Calculated properties

Calculations on the tetragonal (P42/nmc) phase of HfO<sub>2</sub> doped with Gd on 12.5% of cation sites, with 3.12% of the O sites vacant for charge compensation (stress-free, one quasi-random Hf28Gd4O62 cell) with DFT-r2SCAN (remark: not checked against measurements; the tetragonal cell is distorted, and is tetragonal only on average) yield a min(a<sub>pc</sub>, b<sub>pc</sub>, c<sub>pc</sub>) of 5.133 Å, an intermediate-length cell edge in the pseudocubic setting of 5.134 Å and a longest pseudocubic lattice parameter of 5.154 Å.

Calculations on O-deficient, La-doped monoclinic Hf<sub>0.5</sub>Zr<sub>0.5</sub>O<sub>2</sub> (P21/c), 6.25% of cation sites holding La and 1.56% of O sites empty for charge neutrality (clamped to the polar phase's (111) plane at +3% biaxial strain, in its own lowest orientation, one quasi-random Hf15Zr15La2O63 cell) with r2SCAN+rVV10 (remark: not checked against measurements) yield a min(a<sub>pc</sub>, b<sub>pc</sub>, c<sub>pc</sub>) of 5.019 Å, an intermediate-length cell edge in the pseudocubic setting of 5.179 Å and a longest pseudocubic lattice parameter of 5.362 Å.

Calculations on tetragonal Hf<sub>0.5</sub>Zr<sub>0.5</sub>O<sub>2</sub> in P42/nmc with La at 12.5% and Ce at 6.25% of the cation sites and O vacancies at 3.12% of the O sites for charge neutrality (stress-free, one quasi-random Hf13Zr13La4Ce2O62 cell) with DFT-r2SCAN (remark: not checked against measurements; the tetragonal cell is distorted, and is tetragonal only on average) yield a min(a<sub>pc</sub>, b<sub>pc</sub>, c<sub>pc</sub>) of 5.190 Å, an intermediate-length cell edge in the pseudocubic setting of 5.194 Å and a longest pseudocubic lattice parameter of 5.235 Å.

With DFT-r2SCAN, we obtain for Ce-doped tetragonal Hf<sub>0.5</sub>Zr<sub>0.5</sub>O<sub>2</sub> (P42/nmc) with 12.5% of the cation sites substituted (clamped to the polar phase's (001) plane at -2% biaxial strain, in its own lowest orientation, one quasi-random Hf14Zr14Ce4O64 cell) (remark: not checked against measurements; the tetragonal cell is distorted, and is tetragonal only on average) a min(a<sub>pc</sub>, b<sub>pc</sub>, c<sub>pc</sub>) of 5.003 Å, an intermediate-length cell edge in the pseudocubic setting of 5.199 Å and a longest pseudocubic lattice parameter of 5.336 Å.

Calculations on O-deficient, Al-doped monoclinic HfO<sub>2</sub> (P21/c), 12.5% of cation sites holding Al and 3.12% of O sites empty for charge neutrality (clamped to the polar phase's (111) plane at +2% biaxial strain, in its own lowest orientation, one quasi-random Hf28Al4O62 cell) with r2SCAN+rVV10 (remark: not checked against measurements; the monoclinic phase is strongly distorted) yield a min(a<sub>pc</sub>, b<sub>pc</sub>, c<sub>pc</sub>) of 5.050 Å, an intermediate-length cell edge in the pseudocubic setting of 5.136 Å and a longest pseudocubic lattice parameter of 5.429 Å.

With r2SCAN+rVV10, we obtain for O-deficient, Y-doped monoclinic ZrO<sub>2</sub> (P21/c), 6.25% of cation sites holding Y and 1.56% of O sites empty for charge neutrality (clamped to the polar phase's (001) plane at +2% biaxial strain, in its own lowest orientation, one quasi-random Zr30Y2O63 cell) (remark: not checked against measurements) a min(a<sub>pc</sub>, b<sub>pc</sub>, c<sub>pc</sub>) of 5.178 Å, an intermediate-length cell edge in the pseudocubic setting of 5.181 Å and a longest pseudocubic lattice parameter of 5.386 Å.

With DFT-PBEsol, we obtain for non-polar orthorhombic HfO<sub>2</sub> (space group Pbcn) doped with 6.25 cat.% B and charge-balanced by oxygen vacancies on 1.56% of oxygen sites (stress-free, one quasi-random Hf30B2O63 cell) (remark: not checked against measurements) a min(a<sub>pc</sub>, b<sub>pc</sub>, c<sub>pc</sub>) of 4.892 Å, an intermediate-length cell edge in the pseudocubic setting of 5.175 Å and a longest pseudocubic lattice parameter of 5.711 Å.

Calculations on monoclinic (P21/c) Hf0.5Zr0.5O2 with Gd on 6.25% of the cation sites, Ga on 6.25% of the cation sites and compensating vacancies on 3.12% of the O sites (stress-free, one quasi-random Hf14Zr14Gd2Ga2O62 cell) with r2SCAN+rVV10 (remark: not checked against measurements) yield a min(a<sub>pc</sub>, b<sub>pc</sub>, c<sub>pc</sub>) of 5.132 Å, an intermediate-length cell edge in the pseudocubic setting of 5.178 Å and a longest pseudocubic lattice parameter of 5.298 Å.

Calculations on O-deficient, La-doped monoclinic Hf<sub>0.5</sub>Zr<sub>0.5</sub>O<sub>2</sub> (P21/c), 12.5% of cation sites holding La and 3.12% of O sites empty for charge neutrality (clamped to the polar phase's (111) plane at +2% biaxial strain, in its own lowest orientation, one quasi-random Hf14Zr14La4O62 cell) with DFT-PBEsol (remark: not checked against measurements) yield a min(a<sub>pc</sub>, b<sub>pc</sub>, c<sub>pc</sub>) of 5.047 Å, an intermediate-length cell edge in the pseudocubic setting of 5.186 Å and a longest pseudocubic lattice parameter of 5.357 Å.

Calculations on the tetragonal (P42/nmc) phase of ZrO<sub>2</sub> doped with Sr on 3.12% of cation sites, with 1.56% of the O sites vacant for charge compensation (clamped to the polar phase's (001) plane at -1% biaxial strain, in its own lowest orientation, one quasi-random Zr31SrO63 cell) with DFT (LDA) (remark: not checked against measurements) yield a min(a<sub>pc</sub>, b<sub>pc</sub>, c<sub>pc</sub>) of 4.971 Å, an intermediate-length cell edge in the pseudocubic setting of 5.061 Å and a longest pseudocubic lattice parameter of 5.170 Å.

Calculations on monoclinic (P21/c) Hf0.5Zr0.5O2 (stress-free, one quasi-random Hf16Zr16O64 cell) with DFT-HSE06 yield a min(a<sub>pc</sub>, b<sub>pc</sub>, c<sub>pc</sub>) of 5.138 Å, an intermediate-length cell edge in the pseudocubic setting of 5.186 Å and a longest pseudocubic lattice parameter of 5.313 Å.

Calculations on polar orthorhombic (Pca21) ZrO2 with Mg on 3.12% of the cation sites and compensating vacancies on 1.56% of the O sites (clamped to the polar phase's (111) plane at +3% biaxial strain, in its own lowest orientation, one quasi-random Zr31MgO63 cell) with r2SCAN+rVV10 (remark: not checked against measurements; the best-oriented polar phase is strongly distorted) yield a min(a<sub>pc</sub>, b<sub>pc</sub>, c<sub>pc</sub>) of 5.125 Å, an intermediate-length cell edge in the pseudocubic setting of 5.131 Å and a longest pseudocubic lattice parameter of 5.326 Å.

Calculations on polar orthorhombic (Pca21) ZrO2 (clamped to the polar phase's (001) plane at -2% biaxial strain, in its own lowest orientation) with r2SCAN+rVV10 (remark: not checked against measurements) yield a min(a<sub>pc</sub>, b<sub>pc</sub>, c<sub>pc</sub>) of 4.960 Å, an intermediate-length cell edge in the pseudocubic setting of 5.165 Å and a longest pseudocubic lattice parameter of 5.288 Å.

Calculations on O-deficient, Sr-doped monoclinic Hf<sub>0.5</sub>Zr<sub>0.5</sub>O<sub>2</sub> (P21/c), 3.12% of cation sites holding Sr and 1.56% of O sites empty for charge neutrality (clamped to the polar phase's (001) plane at +3% biaxial strain, in its own lowest orientation, one quasi-random Zr16Hf15SrO63 cell) with DFT-PBEsol (remark: not checked against measurements) yield a min(a<sub>pc</sub>, b<sub>pc</sub>, c<sub>pc</sub>) of 5.106 Å, an intermediate-length cell edge in the pseudocubic setting of 5.191 Å and a longest pseudocubic lattice parameter of 5.410 Å.

Calculations on HfO<sub>2</sub> (T phase, P42/nmc symmetry) (clamped to the polar phase's (101) plane at +3% biaxial strain, in its own lowest orientation) with DFT-PBEsol (remark: not checked against measurements; the tetragonal cell is distorted, and is tetragonal only on average) yield a min(a<sub>pc</sub>, b<sub>pc</sub>, c<sub>pc</sub>) of 5.036 Å, an intermediate-length cell edge in the pseudocubic setting of 5.168 Å and a longest pseudocubic lattice parameter of 5.182 Å.

Calculations on Ba/W co-substituted ZrO<sub>2</sub> (monoclinic, P21/c) with cation fractions of 6.25% and 6.25%, respectively (stress-free, one quasi-random Zr28Ba2W2O64 cell) with DFT (LDA) (remark: not checked against measurements) yield a min(a<sub>pc</sub>, b<sub>pc</sub>, c<sub>pc</sub>) of 5.130 Å, an intermediate-length cell edge in the pseudocubic setting of 5.204 Å and a longest pseudocubic lattice parameter of 5.299 Å.